We ran r2SCAN on a Se substitutional on Te in RbSbTe2 in R-3m (substituted fraction x = 1/14) and found that its lattice constant a is 4.490 Å, its lattice constant c is 25.60 Å, its mean distance from the doped site to its 3 nearest neighbours is 2.958 Å and its change in volume per atom is -1.284 %.
When IrFe3Sr4Si4 in P-4m2 is calculated with PBEsol, the lattice constant a is 4.040 Å and the lattice constant c is 16.84 Å.
We ran r2SCAN on a Ba substitutional on Sr in CuSrP in P-6m2 (substituted fraction x = 1/8) and found that its lattice constant a is 4.088 Å, its lattice constant c is 4.372 Å, its mean distance from the doped site to its 12 nearest neighbours is 3.251 Å and its change in volume per atom is 1.570 %.
When W2MgO6 in Pmn21 is calculated with r2SCAN, the lattice constant a is 7.450 Å, the lattice constant b is 5.386 Å and the lattice constant c is 5.146 Å.
We ran r2SCAN on a S substitutional on O (next to 1 Ge) in Bi2Ge3O9 in P63/m (substituted fraction x = 1/18) and found that its lattice constant a is 7.095 Å, its lattice constant c is 10.11 Å, its mean distance from the doped site to its nearest neighbour is 2.154 Å and its change in volume per atom is 4.181 %.
When a P substitutional on C in W2HfC2 in R-3m (substituted fraction x = 1/14) is calculated with r2SCAN, the lattice constant a is 3.129 Å, the lattice constant c is 22.42 Å, the mean distance from the doped site to its 6 nearest neighbours is 2.464 Å and the change in volume per atom is 2.749 %.
When BaMnWO6 in P312 is calculated with HSE06, the lattice constant a is 5.098 Å and the lattice constant c is 5.741 Å.
We ran r2SCAN on Hf2Ge in I4/mcm and found that its lattice constant a is 6.594 Å and its lattice constant c is 5.269 Å. In experiments on it, a = 6.574, c = 5.361 Å (CuAl2 type).
When InGa5P2As4 in Pmm2 is calculated with r2SCAN, the lattice constant a is 4.000 Å, the lattice constant b is 4.001 Å and the lattice constant c is 17.07 Å.
We ran r2SCAN on SrTaIr in P4/nmm and found that its lattice constant a is 4.525 Å, its lattice constant c is 7.531 Å, its density is 9.925 g/cm³, its mean distance to the nearest neighbour is 2.877 Å and its mean distance from Sr to its 14 nearest neighbours is 3.648 Å.
When a Zr substitutional on Ti in Pt4Ti2HfSb4 in I-42m (substituted fraction x = 1/8) is calculated with r2SCAN, the lattice constant a is 6.281 Å, the lattice constant c is 12.30 Å, the mean distance from the doped site to its 4 nearest neighbours is 2.712 Å and the change in volume per atom is 0.711 %.
When TlRbBr3 in R-3 is calculated with r2SCAN, the lattice constant a is 8.381 Å and the lattice constant c is 19.04 Å.